stibnite antimony trisulfide (Pnma) was studied in r2SCAN+rVV10, where its formation energy from the elements equals -0.32 eV/atom. Measurements on it find a formation enthalpy of -36 kcal/mol (298 K).

Within r2SCAN+U, Zr2W2O7 (Fd-3m) is found to have a calculated VBM–CBM gap of 1.75 eV.

ordered ZnGe0.5Si0.5P2 (I-4) was studied in HSE06 hybrid DFT, where its volume equals 19.6 Å³ per atom.

As2Te2Se (P2_1/c) (temperature: 600, bands: hse06, carriers: electrons, doping: 19) was studied in phonons at Γ and the response to a field (r2SCAN+D4), where its total (electronic + ionic) dielectric constant passed to AMSET equals 16.5 and its effective polar phonon frequency in energy units equals 12 meV.

Within strained cells' levels (r2SCAN, without spin-orbit coupling), PbSn3Se4 (P2_1/m) is found to have a CBM deformation potential E_def of 3.2 eV.

CuIn2PS2 (I-4m2) (temperature: 300, mass of: S, mass: 79.0) was studied in Boltzmann equation in PET-MAD, on a structure that the potential relaxed and DFT didn't, with S's mass set to 79, where its orientationally averaged κ_ph at room temperature from the BTE with a machine-learned force field and an artificial mass for one element equals 6.66 W/mK, its maximum directional κ_lat at room temperature from the phonon BTE with an ML potential and an artificial mass for one element equals 7.20 W/mK, its lowest directional κ_L at room temperature from the phonon Boltzmann transport equation using a machine-learning interatomic potential, with one element's mass modified equals 5.58 W/mK, its κ_L,max/κ_L,min at room temperature with the mass of one element altered (MLIP, BTE) equals 1.29, its average isotopically pure lattice thermal conductivity at room temperature (BTE, machine-learning potential, atomic mass of one element changed) equals 6.68 W/mK and its MLIP-BTE average phonon linewidth normalized by frequency at room temperature with mass substitution on one element equals 3.15 %.

Within r2SCAN meta-GGA, Cu2CdSiTeSe3 (Cm) is found to have a net spin moment of 0.00 μ_B/atom.

MnPdO4 (P2/c) was studied in HSE06, on the structure from r2SCAN+U, where its ion-clamped dielectric constant from the HSE06 hybrid functional equals 9.63.

behierite (tantalum borate) was studied in r2SCAN meta-GGA, where its ρ equals 8.00 g/cm^3, its decomposition energy (negative if stable) equals -68 meV atom⁻¹ and its crystal binding energy relative to isolated atoms equals 7.18 eV/atom. Measurements on TaBO4 (I41/amd) find a density of 7.86 g/cm³ (behierite).

MgCuSn (P-6m2) was studied in r2SCAN+rVV10, where its ρ equals 6.07 g/cm^3, its decomposition energy (negative if stable) equals 104 meV atom⁻¹, its crystal binding energy relative to isolated atoms equals 3.21 eV/atom and its Fermi-level density of states equals 0.16 per eV per atom.

The (10-14) surface of HfWC2 (R-3m) was studied in r2SCAN meta-GGA, where its work function φ equals 3.53 eV.

RbLi2I3 (Pmn21) was studied in r2SCAN+rVV10, where its volume equals 38.1 Å³ per atom.